{"compound": "Al₉O₁₂(NO₂)F₂", "space_group": "No. 1", "method": "HSE06", "computed minimum vertical gap between the valence and conduction bands [eV]": 4.88}